HSE gives the PtPdZn₄(110) surface (C2/m) (13.4 Å film) a computed electronic band gap of 0.00 eV. evGW0@r2SCAN gives BaGe3TeSe3 (Cm) a computed electronic band gap of 0.77 eV. r²SCAN predicts that Sr3InGaSn2 (Imm2) has a computed electronic band gap of 0.00 eV. rVV10 gives GaSI (Pmn2₁) a computed electronic band gap of 0.64 eV. HSE predicts that the Sr₂TeH₂(100) surface (I4/mmm) (8.2 Å film) has a computed electronic band gap of 1.25 eV. evGW@r2SCAN gives K₂MnI₂Cl₄ (I4/mmm) a computed electronic band gap of 2.24 eV. HSE gives the (010) surface of SrZnSn2 (P21/m) (11.3 Å film) a computed electronic band gap of 0.00 eV. LDA gives an atomically thin sheet of HBiSe₂O₆ (Cc) (1 layer) a computed electronic band gap of 3.81 eV. HSE gives K2TeI4 (I4/mmm) a computed electronic band gap of 2.36 eV. HSE predicts that the (100) surface of SrRuZnP (P4/nmm) (11.8 Å film) has a computed electronic band gap of 0.00 eV. GGA-PBEsol predicts that Li2NbO3 (C2/m) has a computed electronic band gap of 0.37 eV. HSE predicts that Sr2Ag2TeSBr2 (Imma) has a computed electronic band gap of 1.68 eV. HSE predicts that the MgNi₆In₅(100) surface (C2/m) (13.1 Å film) has a computed electronic band gap of 0.00 eV. HSE predicts that the BaScAs(101) surface (P4/nmm) (4.0 Å film) has a computed electronic band gap of 0.00 eV. vdW-DF3-opt1 predicts that the Cs₂BiF₆(101̄0) surface (P3̄m1) (22.4 Å film) has a computed electronic band gap of 0.00 eV. HSE gives a (001) film of NiGaO3 (about 9 Å thick ({0001} on the underlying hexagonal axes), with In for the outermost Ga) a computed electronic band gap of 1.78 eV. HSEsol+SOC gives a slab model of the (112̄0) surface of Y₂PtTe (about 10 Å thick (on the ordered crystal's own axes), with Pd for the outermost Pt) a computed electronic band gap of 0.00 eV. HISS predicts that an atomically thin sheet of HfVSe₃Te (Cm) (2 layers) has a computed electronic band gap of 0.00 eV. BEEF-vdW gives the SrMg₂InSn(100) surface (I4mm) (9.3 Å film) a computed electronic band gap of 0.00 eV. r²SCAN predicts that the (100) surface of Pd3Au (I4/mmm) (9.8 Å film) has a computed electronic band gap of 0.00 eV. LDA predicts that the RhPt₂(001) surface (I4₁/amd) (5.8 Å film) has a computed electronic band gap of 0.00 eV. HSE gives the (10-10) surface of Sr3AuIn3Ge2 (P-62m) (13.0 Å film) a computed electronic band gap of 0.00 eV. HSE gives the Pd₂AuCu₃(110) surface (P4/mmm) (4.3 Å film) a computed electronic band gap of 0.00 eV. vdW-DF3-opt2 predicts that the Sc₄GaC₂Sb(112̄0) surface (P6̄m2) (8.3 Å film) has a computed electronic band gap of 0.00 eV.